First-principles data

crystal  symmetry  system  functional  result
wurtzite SiC  -  neutral Si-site vacancy, supercell of 48 atoms  r2SCAN  total magnetic moment per cell 2 μ_B; highest spin magnetic moment among all atomic sites 0.259 μ_B
Cu2AlSn  P-6m2  neutral Cu-on-Al antisite, 32-atom cell  PBEsol  density of states N(E) averaged over approximately EF ± 0.4 eV 0.363 states/eV per atom